Within PET-OMat-S (machine-learned potential), the (11-20) CoCu5Sn6 surface (space group R-3, no. 148) (7.0 Å thick film) is found to have a surface formation energy of 0.78 J m⁻².